DFT results

At the HSE06 (relaxed in HSE06) level, oxygen vacancy (V_O) in a-InGaZnO4 (simulation cell of 168 atoms, sample ID 5) (remark: a learned potential made the glass; not checked against measurements; corrected for the glass's own relaxation) shows an effective long-range hopping barrier with the deepest site as energy zero, charge +2 of 1.23 eV.
According to DFT-HSE06, interstitial H in amorphous In-Ga oxide (In:Ga = 2:1) (180-atom sample no. 7) (remark: a learned potential made the glass; the activation energy is too high, to judge by measurements) has an effective long-range hopping barrier with the deepest site as energy zero, charge +1 of 1.49 eV.
According to DD-PBE0, hydrogen interstitial (H_i) in a-In-Ga-Zn-O with In:Ga:Zn = 2:1:1 (mean across samples) (remark: a learned potential made the glass; the activation energy is too high, to judge by measurements) has an effective long-range hopping barrier with the deepest site as energy zero, charge +1 of 1.37 eV.
At the HISS level, a-Ga-Zn-O (Ga:Zn = 1:2) containing an H_i defect (simulation cell of 156 atoms, sample ID 4) (remark: a learned potential made the glass; the activation energy is too high, to judge by measurements) shows an effective long-range hopping barrier with the deepest site as energy zero, charge +1 of 1.60 eV.
At the DFT-r2SCAN level, O-site vacancy in amorphous quaternary In–Ga–Zn–O, In:Ga:Zn = 3:1:1 (simulation cell of 168 atoms, sample ID 4) (remark: a learned potential made the glass; not checked against measurements; the highest saddle's energy is only estimated) shows an effective long-range hopping barrier with the deepest site as energy zero, charge +2 of 1.33 eV.
According to DFT-HSE06, O-vacancy defect in an a-In-Zn-O film composition of In:Zn = 2:1 (atomic) (simulation cell of 168 atoms, sample ID 4) (remark: a learned potential made the glass; not checked against measurements) has an effective long-range hopping barrier with the deepest site as energy zero, charge +2 of 1.24 eV.
According to DFT-r2SCAN, interstitial H in amorphous In-Ga oxide (In:Ga = 1:5) (180-atom sample no. 2) (remark: a learned potential made the glass; the activation energy is too high, to judge by measurements) has an effective long-range hopping barrier with the deepest site as energy zero, charge +1 of 1.35 eV.
At the DD-PBE0 level, O-vacancy defect in an a-In-Zn-O film composition of In:Zn = 1:3 (atomic) (mean across samples) (remark: a learned potential made the glass; not checked against measurements) shows an effective long-range hopping barrier with the deepest site as energy zero, charge +2 of 1.37 eV.
According to DD-PBE0, O-site vacancy in amorphous quaternary In–Ga–Zn–O, In:Ga:Zn = 1:2:1 (simulation cell of 171 atoms, sample ID 3) (remark: a learned potential made the glass; not checked against measurements; the highest saddle's energy is only estimated; corrected for the glass's own relaxation) has an effective long-range hopping barrier with the deepest site as energy zero, charge +2 of 1.61 eV.
At the HSE06 (relaxed in HSE06) level, a-In-Zn-O (In:Zn = 1:5) containing an H_i defect (mean across samples) (remark: a learned potential made the glass; the activation energy is too high, to judge by measurements) shows an effective long-range hopping barrier with the deepest site as energy zero, charge +1 of 1.21 eV.
At the DFT-HSE06 level, a-Ga-Zn-O (Ga:Zn = 2:1) containing an H_i defect (simulation cell of 168 atoms, sample ID 6) (remark: a learned potential made the glass; the activation energy is too high, to judge by measurements) shows an effective long-range hopping barrier with the deepest site as energy zero, charge +1 of 1.39 eV.
At the DFT-r2SCAN level, H_i in a-Ga2O3 (simulation cell of 180 atoms, sample ID 8) (remark: a learned potential made the glass; the activation energy is too high, to judge by measurements) shows an effective long-range hopping barrier with the deepest site as energy zero, charge +1 of 1.30 eV.
According to DFT-HSE06, O-site vacancy in amorphous quaternary In–Ga–Zn–O, In:Ga:Zn = 1:4:1 (simulation cell of 174 atoms, sample ID 6) (remark: a learned potential made the glass; not checked against measurements; the highest saddle's energy is only estimated) has an effective long-range hopping barrier with the deepest site as energy zero, charge +2 of 1.69 eV.
At the DFT-r2SCAN level, a-Ga-Zn-O (Ga:Zn = 5:1) containing an H_i defect (mean across samples) (remark: a learned potential made the glass; the activation energy is too high, to judge by measurements) shows an effective long-range hopping barrier with the deepest site as energy zero, charge +1 of 1.35 eV.
At the HISS level, O-vacancy defect in an a-In-Zn-O film composition of In:Zn = 1:2 (atomic) (simulation cell of 156 atoms, sample ID 2) (remark: a learned potential made the glass; not checked against measurements; corrected for the glass's own relaxation) shows an effective long-range hopping barrier with the deepest site as energy zero, charge +2 of 1.18 eV.
At the HISS level, a-Ga-Zn-O (Ga:Zn = 1:1) containing an H_i defect (simulation cell of 162 atoms, sample ID 3) (remark: a learned potential made the glass; the activation energy is too high, to judge by measurements) shows an effective long-range hopping barrier with the deepest site as energy zero, charge +1 of 1.51 eV.
At the HSE06 (relaxed in HSE06) level, interstitial H in amorphous In-Ga-Zn oxide (In:Ga:Zn = 1:1:4) (156-atom sample no. 6) (remark: a learned potential made the glass; the activation energy is too high, to judge by measurements) shows an effective long-range hopping barrier with the deepest site as energy zero, charge +1 of 1.25 eV.
At the DD-PBE0 level, hydrogen interstitial (H_i) in a-In-Ga-Zn-O with In:Ga:Zn = 4:2:3 (simulation cell of 168 atoms, sample ID 1) (remark: a learned potential made the glass; the activation energy is too high, to judge by measurements; the highest saddle's energy is only estimated) shows an effective long-range hopping barrier with the deepest site as energy zero, charge +1 of 1.62 eV.
At the DFT-HSE06 level, O-site vacancy in amorphous quaternary In–Ga–Zn–O, In:Ga:Zn = 4:1:1 (simulation cell of 174 atoms, sample ID 3) (remark: a learned potential made the glass; not checked against measurements) shows an effective long-range hopping barrier with the deepest site as energy zero, charge +2 of 1.02 eV.
According to DFT-r2SCAN, O-site vacancy in amorphous quaternary In–Ga–Zn–O, In:Ga:Zn = 10:1:1 (simulation cell of 177 atoms, sample ID 1) (remark: a learned potential made the glass; not checked against measurements) has an effective long-range hopping barrier with the deepest site as energy zero, charge +2 of 1.18 eV.
According to HISS, O-site vacancy in amorphous quaternary In–Ga–Zn–O, In:Ga:Zn = 2:1:2 (mean across samples) (remark: a learned potential made the glass; not checked against measurements) has an effective long-range hopping barrier with the deepest site as energy zero, charge +2 of 1.60 eV.
At the DD-PBE0 level, interstitial H in amorphous In-Ga-Zn oxide (In:Ga:Zn = 2:3:1) (174-atom sample no. 1) (remark: a learned potential made the glass; the activation energy is too high, to judge by measurements) shows an effective long-range hopping barrier with the deepest site as energy zero, charge +1 of 1.38 eV.
At the HSE06 (relaxed in HSE06) level, an O vacancy in amorphous In-Ga-Zn oxide (In:Ga:Zn = 3:1:2) (168-atom sample no. 4) (remark: a learned potential made the glass; not checked against measurements; corrected for the glass's own relaxation) shows an effective long-range hopping barrier with the deepest site as energy zero, charge +2 of 1.75 eV.
According to DFT-r2SCAN, hydrogen interstitial (H_i) in a-In-Ga-Zn-O with In:Ga:Zn = 1:3:6 (simulation cell of 154 atoms, sample ID 3) (remark: a learned potential made the glass; the activation energy is too high, to judge by measurements) has an effective long-range hopping barrier with the deepest site as energy zero, charge +1 of 1.20 eV.
According to DD-PBE0, O-vacancy defect in an a-In-Zn-O film composition of In:Zn = 5:1 (atomic) (simulation cell of 174 atoms, sample ID 5) (remark: a learned potential made the glass; not checked against measurements; corrected for the glass's own relaxation) has an effective long-range hopping barrier with the deepest site as energy zero, charge +2 of 1.10 eV.